Simulation summary

Within HSE06 at r²SCAN's lattice, oxygen incorporated on the carbon sublattice in 4H-SiC (P6_3mc) (4H structure, net charge +2, C3v-symmetric geometry) is found to have an average distance between the defect O atom and 4 neighboring Si atoms of 2.003 Å.